PBEsol run on ordered Na₀.₅Li₀.₅Sn₂Cl₅ (I422, no. 97) finished: mean electron effective mass = 0.52 electron masses